Computed values

VTi2Si2C5 (P3m1, trigonal), (11-20) plane strained biaxially by +3%, remaining dimensions unchanged by MACE-MPA-0 (machine-learned potential) => energy relative to the unstrained cell 20.24 meV/atom, mean in-plane stress, positive in tension 8.802 GPa